HSE06 ΔSCF on r2SCAN+rVV10 geometries predicts that a Ga atom (in C4H10Ga; bonded to 2 C, and to 2 O of the surface) of the adsorbed product of the step GaEt3 → GaEt2* + Et* on clean m-HfO2(-111) (adsorbed at an areal density of 0.76/nm²) (remark: its lab check passed, but had no case like this; its calibration, in a metal, may not carry over; the product may have lower forms) has a Ga 2p3/2 core ionization energy (relative to the vacuum level of the surface with no adsorbate, calibrated using one experimental peak) of 1122.05 eV.
PBEsol ΔSCF on r2SCAN+rVV10 geometries predicts that a surface Ga atom (bonded to 4 O, and to N of the adsorbate; 1.0 Å below the adsorbate-free surface's top heavy atom) beside the adsorbed product of the step O-Hf(NMe2)3* + H2O → O-Hf(NMe2)2(OH)* + HNMe2 (earlier: Hf(NMe2)4 binds at O-H and loses NMe2 as HNMe2) on a-InGaZnO4 functionalized with OH at 6.9 groups/nm² (adsorbed at an areal density of 0.86/nm²) (remark: its lab check passed, but had no case like this; one small patch, and a learned potential made the glass; the surface is metastable, as it has a lower form; its calibration, in a metal, may not carry over; the product may have lower forms) has a Ga 2p3/2 core ionization energy (relative to the vacuum level of the surface with no adsorbate, calibrated using one experimental peak) of 1121.60 eV.
r2SCAN ΔSCF on r2SCAN+rVV10 geometries gives a surface Ga atom (bonded to 3 O, and to Cl of the adsorbate; 0.2 Å below the adsorbate-free surface's top heavy atom; one of 2 alike) beside reacted BCl3 (split into BCl2 (on Ga and O) and Cl (on Ga)) on bare β-Ga2O3 (010) surface (adsorbed at an areal density of 0.73/nm²) (remark: its lab check passed, but had no case like this; the surface is metastable, as it has a lower form; its calibration, in a metal, may not carry over; other products may be lower) a Ga 2p3/2 core ionization energy (relative to the vacuum level of the surface with no adsorbate, calibrated using one experimental peak) of 1123.20 eV.
HSE06 ΔSCF on r2SCAN+rVV10 geometries predicts that a surface Ga atom (bonded to 3 N, and to Cl of the adsorbate; level with the adsorbate-free surface's top heavy atom; one of 2 alike) beside intact adsorbed HfCl4 on bare GaN(10-10) (coverage 1.01 per nm²) (remark: its lab check passed, but had no case like this; its calibration, in a metal, may not carry over) has a Ga 2p3/2 core ionization energy (relative to the vacuum level of the surface with no adsorbate, calibrated using one experimental peak) of 1121.97 eV.
RPBE ΔSCF on r2SCAN+rVV10 geometries predicts that a Ga atom (in C2H6Ga; bonded to 2 C, and to 3 Al of the surface) of the adsorbed product of the step GaMe3 → GaMe2* + Me* on bare (111)-oriented aluminum surface (adsorbed at an areal density of 0.91/nm²) (remark: its lab check passed, but had no case like this; its calibration, in a metal, may not carry over; the product may have lower forms) has a Ga 2p3/2 binding energy (referenced to the Fermi level, calibrated to one measured line) of 1116.25 eV.
r2SCAN ΔSCF on r2SCAN+rVV10 geometries gives a Ga atom (in C2H6Ga; bonded to 2 C, and to 3 Pt of the surface) of the adsorbed product of the step GaMe3 → GaMe2* + Me* on bare (111)-oriented platinum surface (adsorbed at an areal density of 0.94/nm²) (remark: its lab check passed, but had no case like this; the program warned about the relaxation's electronic state; its calibration, in a metal, may not carry over; the product may have lower forms) a Ga 2p3/2 binding energy (referenced to the Fermi level, calibrated to one measured line) of 1115.84 eV.